DFT results

Rh on Ga's site in β-Ga2O3 (C2/m) (charge +1, spin 1/2, on the Ga site with 6 O at a mean 2.00 Å, about Cs symmetry, nucleus: Ga with 6 O at 1.92 to 2.10 Å, 3.08 Å from the atom with the most spin, mean of 2 alike) was studied in DD-PBE0 on HSE06 geometries, where its quadrupole coupling eQVzz/h of ⁶⁹Ga equals 12.6 MHz and its net spin on the atom (in its Voronoi cell) equals -0.001 electrons. A complex of a substitutional Li impurity at the Ga site and a substitutional Zn impurity at the Ga site in wurtzite GaN (P6₃mc) (charge -1, spin 1, about Cs symmetry, nucleus: Ga with 4 N at 1.92 to 1.96 Å, 4.78 Å from the atom with the most spin, mean of 2 alike) was studied in r²SCAN on HSE06 geometries, where its quadrupole coupling eQVzz/h of ⁶⁹Ga equals 9.88 MHz and its net spin on the atom (in its Voronoi cell) equals -0.006 electrons.